MnFeTe₂, two-dimensional crystal | HSE06 | net spin moment 1.59 μB/atom
Ni4TiSiO8 [F-43m] | PBEsol+U | net spin moment 0.57 μB/atom
MnPdCoCu₅ [Pmm2, no. 25] | PW91 | net spin moment 0.68 μB/atom
SbFeNi₂O₆ [R3, no. 146], (0001) biaxial strain, ε = +1% | PBE (remark: doubtful) | net spin moment 0.50 μB/atom